## IrPt4Ni3Si4 (space group Pm)
DFT-r2SCAN results
near-Fermi-level density of states (DOS, window half-width ≈ 0.4 eV): 0.237 states/eV per atom

## BaTiAs2O8 (space group C2/m)
WC results
remark: doubtful: it includes the strain energy of another functional's geometry
E_form: -2.02 eV/atom

## LuBiC3N6 (space group R3), -2% (0001) biaxial strain
HLE16 results
calculated energy band gap: 3.39 eV

## CrTi2HfN4 (space group R3m)
DFT-PBEsol results
near-Fermi-level density of states (DOS, window half-width ≈ 0.2 eV): 0.331 states/eV per atom
spin polarisation near the Fermi level: -21.68 %
maximum spin magnetic moment on a single atom: 2.109 μ_B

## AsS2 (space group P21)
HSEsol results
calculated energy band gap: 1.77 eV

## Al2B2N3As (space group R3m)
DFT-r2SCAN results
density: 3.901 g/cm^3
mean nearest-neighbor separation: 1.717 Å
a: 3.063 Å
unit-cell edge length c: 30.26 Å
mean first-shell distance ⟨R⟩ for the Al site: 1.882 Å

## CrOBrCl3 (space group P1)
r2SCAN+rVV10 results
E_form: -0.89 eV/atom

## BaSr2CdTe4 (space group P2/m)
DFT-PBEsol results
wavenumber of the lowest-lying optical phonon at the Brillouin zone centre (negative if imaginary): -37.26 1/cm

## MoWPt4Si6 (space group Pm)
DFT-r2SCAN results
a: 5.500 Å
unit cell dimension b: 3.500 Å
unit-cell edge length c: 9.194 Å
density: 11.53 g/cm^3
mean nearest-neighbor separation: 2.438 Å
conventional unit cell angle β: 90.05 degrees

## V4NbCN4 (space group R3m)
MACE-MPA-0 (machine-learned potential) results
wavenumber of the lowest-lying optical phonon at the Brillouin zone centre (negative if imaginary): 17.75 1/cm

## K2CdH4 (space group I4/mmm), on the lattice of K2MgH4
SevenNet-0 (machine-learned potential) results
G_Hill: 16.04 GPa
aggregate Young's modulus Y (VRH): 40.65 GPa
C11: 47.50 GPa
C12: 15.48 GPa
C13: 23.66 GPa
C33: 41.06 GPa

## K2NaUI6 (space group Fm-3m)
DFT-HSE06 results
maximum spin magnetic moment on a single atom: 2.816 μ_B

## MnCo3Ga2 (space group P-3m1), -1.2% uniaxial strain along [1-100]
DFT-r2SCAN results
near-Fermi-level density of states (DOS, window half-width ≈ 0.4 eV): 0.605 states/eV per atom
maximum spin magnetic moment on a single atom: 3.242 μ_B
E_strain: 1.136 meV per atom
uniaxial normal stress (compression negative): -2.853 GPa

## Cd4SnS3Se2 (space group I4/mmm), at 1 GPa
revTPSS results
calculated energy band gap: 0.00 eV

## hexagonal Gd2O3 (space group P-3m1)
PBEsol+SOC results
magnetic moment per atom: 2.78 μB/atom

## Cd2GeO4 (space group Pbam)
DFT-r2SCAN results
reciprocal of the direction-averaged inverse hole effective mass: 1.986 mₑ
G_Hill: 59.21 GPa
aggregate Young's modulus Y (VRH): 159.5 GPa
polycrystalline Poisson's ratio ν (Hill average): 0.347
isotropic aggregate V_P: 5.845 km/s